cristobalite-type BAsO4 | an optimally tuned hybrid (PBE-based) | optimally tuned short-range exact-exchange fraction 33.0 % | spread of the WF selected for tuning 1.60 Å²